Computed values

PBEsol on rescaled r2SCAN geometries gives (111) cleavage through a layer of substitutional Cd on Rh sites in Rh (space group Fm-3m) (4.0 Cd per nm² or 1 per 4 primitive cells of the plane, neutral cell, cut between atomic planes 2.19 Å apart) (remark: not checked against measurements; may be of another magnetic state) a change in the rigid work of separation per Cd atom (from the pure crystal's) of -0.87 eV, a peak traction (in rigid separation, estimated at r2SCAN's peak opening) of 33.1 GPa and a relative change in the peak traction (from the pure crystal's, estimated at r2SCAN's peak opening) of -12.5 %.
PBEsol on rescaled r2SCAN geometries predicts that cleavage through a sheet of Cd on Ru sites in the (0001) plane of Ru (space group P63/mmc) (3.95 Cd per nm² or 1 per 4 primitive cells of the plane, neutral cell, cut between atomic planes 2.13 Å apart) (remark: not checked against measurements; may be of another magnetic state) has a change in the rigid work of separation per Cd atom (from the pure crystal's) of -1.81 eV, a peak traction (in rigid separation, estimated at r2SCAN's peak opening) of 35.0 GPa and a relative change in the peak traction (from the pure crystal's, estimated at r2SCAN's peak opening) of -16.8 %.